| Formula | System | Functional | Remark | Energy of the transition state less that on the clean surface, both relative to the gas [eV] |
|---|---|---|---|---|
| loss of one O atom from adsorbed RuO₂ to the Ru(0001) surface, leaving RuO* and O*, at a carbon precoverage of 3.9 atoms per nm² | simulation cell of 1.02 nm² in the surface plane | rev-vdW-DF2 | this method missed its lab check on clean surfaces' barriers; the search may have missed a lower arrangement of the layer; the clean surface was searched harder than the layer | 0.52 |
| reaction MoCp(CO)2(NO)* → Mo(cyclo[CCHCHCHCH])(CO)2(NO)* + H* on Mo(110) precovered with 1.7 (Cp) per nm² | simulation cell of 1.75 nm² in the surface plane | rev-vdW-DF2 | this method missed its lab check on clean surfaces' barriers; the barrier may be too high, as the path starts above the reactants' lowest state; the clean surface's value is doubtful | 0.17 |
| surface reaction HCOOH_ads → CHOH_ads + O_ads on Rh(111) with 6.0 × 10¹⁴ cm⁻² of preadsorbed CO | simulation cell of 1.01 nm² in the surface plane | rev-vdW-DF2 | this method missed its lab check on clean surfaces' barriers; the clean surface's value is doubtful | 0.04 |
| Langmuir–Hinshelwood step Ir(CH₂CHCH₂)(CO)₃* + H* → Ir(CO)₃* + CH₃CHCH₂* on the (211) surface of Ir precovered with 5.5 H per nm² | simulation cell of 1.82 nm² in the surface plane | optB88-vdW//rev-vdW-DF2 | the same calculation in rev-vdW-DF2 missed its lab check on clean surfaces' barriers; only an estimate, as no saddle converged; the clean surface's value is doubtful | 1.24 |